Computed values

Pt(111)/In$_{2}$O$_{3}$(110) (bixbyite type) interface
functional: r2SCAN+rVV10
spacing: 2.00 Å

Im-3m Mo(110) on P21/c Ca3WO6(001), fit 3
functional: r2SCAN+rVV10
remark: this method failed a lab check: work of separation
work of separation: 1.75 J/m²

P4/mmm FePt(001) on Pm-3m FeCo(110)
functional: r2SCAN+rVV10
work of separation: 4.77 J/m²
shortest distance across: 2.31 Å
contact potential: -0.496 eV

rhombohedral KErS$_{2}$(10$\bar{1}$4) on a cubic Ge(110) substrate
functional: r2SCAN+rVV10
work of separation: 0.595 J/m²
shortest distance across: 2.45 Å
interface dipole: -1.45 eV

SnSe on PtSSe
functional: r2SCAN+rVV10
binding energy: 20.4 meV/Å²
spacing: 3.26 Å
interface dipole: -0.197 eV

Immm LiC(112) on F-43m InP(110)
functional: r2SCAN+rVV10
work of separation: 0.936 J/m²
shortest distance across: 2.27 Å
interface dipole: -1.30 eV

strontium trisulfide (SrS$_{3}$) (Pc)
functional: derived from HSE06 and from an estimate of the branch point (r2SCAN)
shifted height of the branch point above the valence-band top: 0.557 eV

Cu(111)/Sn-terminated 211 MAX-type Zr$_{2}$SnC(0001) interface
functional: r2SCAN+rVV10
work of separation: 2.62 J/m²
work of adhesion (at most twice the metal's surface energy): 2.62 J/m²
contact angle: 65.5 degrees
spacing: 2.29 Å